Calculated properties

crystal & case & functional & remark & result \\
\hline
amorphous Ga-Zn oxide (Ga:Zn = 5:1) & Ga atom (bonded to 4 O; 3.29 Å from the defect) at an O vacancy holding one H (charge +1; as H on metal; the missing O was bonded to 2 Ga and 1 Zn; nearest metals Ga at 2.0 Å, Ga at 2.0 Å, Zn at 2.6 Å, Ga at 3.1 Å and Ga at 3.3 Å) & r2SCAN & such values missed their lab check; a learned potential made the glass & gallium-71 quadrupolar coupling C_Q 18.1 MHz; EFG asymmetry parameter η 0.20 \\
amorphous indium gallium oxide with an atomic In:Ga ratio of 1:5 & Ga atom (bonded to 4 O; to 5 O without the defect; 1.67 Å from the defect) at an O vacancy (charge +2; the missing O was bonded to 2 In and 2 Ga; nearest metals Ga at 1.7 Å, Ga at 2.2 Å, In at 2.5 Å, In at 2.9 Å and Ga at 3.1 Å) & r2SCAN & such values missed their lab check; a learned potential made the glass; includes a lasting rearrangement of the glass; the sign means little, as η is near 1 & gallium-71 quadrupolar coupling C_Q 21.2 MHz; EFG asymmetry parameter η 0.94 \\
amorphous gallium zinc oxide with an atomic Ga:Zn ratio of 1:1 & Ga atom (bonded to 4 O; 3.63 Å from the defect) at an O vacancy holding one H (charge -1; as H on metal; the missing O was bonded to 2 Ga and 1 Zn; nearest metals Zn at 1.7 Å, Ga at 1.7 Å, Ga at 2.1 Å, Zn at 3.4 Å and Ga at 3.5 Å) & LAK on r²SCAN geometries & such values missed their lab check; a learned potential made the glass; metals trap two of the electrons; the sign means little, as η is near 1 & gallium-71 quadrupolar coupling C_Q 9.5 MHz \\
Ga2O3 in the amorphous state & Ga atom (bonded to 5 O; 3.34 Å from the defect) at an O vacancy holding two H (charge +2; as one H on metal and a hydroxyl; the missing O was bonded to 3 Ga; nearest metals Ga at 1.9 Å, Ga at 2.3 Å, Ga at 2.5 Å, Ga at 2.7 Å and Ga at 2.9 Å) & LAK on r²SCAN geometries & such values missed their lab check; a learned potential made the glass & gallium-71 quadrupolar coupling C_Q 9.7 MHz \\
amorphous gallium zinc oxide with an atomic Ga:Zn ratio of 2:1 & Ga atom (bonded to 4 O at 1.83 to 1.87 Å) (the highest in coupling of 3 such), pristine structure from quench run 4 & LAK on r²SCAN geometries & such values missed their lab check; a learned potential made the glass & gallium-71 quadrupolar coupling C_Q 14.7 MHz \\
a-In–Ga–Zn–O with cation ratio In:Ga:Zn = 3:2:1 & Ga atom (bonded to 4 O; 3.89 Å from the defect) at interstitial H (charge +1; as a hydroxyl; nearest metals Ga at 2.5 Å, In at 2.7 Å, Zn at 2.8 Å, Ga at 3.1 Å and In at 3.1 Å) & r2SCAN & such values missed their lab check; a learned potential made the glass; includes a lasting rearrangement of the glass & gallium-71 quadrupolar coupling C_Q 16.0 MHz; EFG asymmetry parameter η 0.02 \\
amorphous In-Ga-Zn oxide (In:Ga:Zn = 1:2:1) & Ga atom (bonded to 4 O; 2.30 Å from the defect) at interstitial H (charge +1; as a hydroxyl; nearest metals Ga at 2.3 Å, Ga at 2.6 Å, In at 2.7 Å, Ga at 2.8 Å and In at 3.0 Å) & LAK on r²SCAN geometries & such values missed their lab check; a learned potential made the glass & gallium-71 quadrupolar coupling C_Q -22.9 MHz \\
amorphous gallium zinc oxide with an atomic Ga:Zn ratio of 1:2 & Ga atom (bonded to 4 O; 2.29 Å from the defect) at interstitial H (charge -1; as a hydroxyl; nearest metals Ga at 2.3 Å, Zn at 2.4 Å, Zn at 2.6 Å, Zn at 2.7 Å and Zn at 3.0 Å) & HSE06 on r²SCAN geometries & such values missed their lab check; a learned potential made the glass; metals trap two of the electrons, and in HSE06 such forms are almost never as stable as charge +1; includes a lasting rearrangement of the glass & gallium-71 quadrupolar coupling C_Q 19.3 MHz \\
a-In–Ga–Zn–O with cation ratio In:Ga:Zn = 1:4:1 & Ga atom (bonded to 4 O; 2.84 Å from the defect) at interstitial H (charge -1; as a hydroxyl; nearest metals Ga at 2.4 Å, Ga at 2.6 Å, Zn at 2.7 Å, Ga at 2.8 Å and In at 3.0 Å) & HSE06 on r²SCAN geometries & such values missed their lab check; a learned potential made the glass; it may ionize in a larger cell; metals trap two of the electrons, and in HSE06 such forms are almost never as stable as charge +1 & gallium-71 quadrupolar coupling C_Q -7.6 MHz \\
amorphous indium gallium oxide with an atomic In:Ga ratio of 1:2 & Ga atom (bonded to 4 O; to 5 O without the defect; 2.22 Å from the defect) at an O vacancy (charge +2; the missing O was bonded to 2 In and 1 Ga; nearest metals Ga at 2.2 Å, In at 2.5 Å, Ga at 2.5 Å, In at 2.9 Å and In at 3.5 Å) & LAK on r²SCAN geometries & such values missed their lab check; a learned potential made the glass & gallium-71 quadrupolar coupling C_Q 20.5 MHz \\
a-In–Ga–Zn–O with cation ratio In:Ga:Zn = 1:3:6 & Ga atom (bonded to 4 O; 3.34 Å from the defect) at an O vacancy (charge 0; the missing O was bonded to 1 Ga and 3 Zn; nearest metals Zn at 1.4 Å, Ga at 1.6 Å, Zn at 2.4 Å, Zn at 2.6 Å and Zn at 3.3 Å) & r2SCAN & such values missed their lab check; a learned potential made the glass; includes a lasting rearrangement of the glass & gallium-71 quadrupolar coupling C_Q 15.9 MHz; EFG asymmetry parameter η 0.69 \\
amorphous indium gallium oxide with an atomic In:Ga ratio of 2:1 & Ga atom (bonded to 4 O; 3.08 Å from the defect) at interstitial H (charge +1; as a hydroxyl; nearest metals In at 2.4 Å, In at 2.4 Å, In at 3.0 Å, Ga at 3.1 Å and Ga at 3.1 Å) & r2SCAN & such values missed their lab check; a learned potential made the glass & gallium-71 quadrupolar coupling C_Q 7.3 MHz; EFG asymmetry parameter η 0.74 \\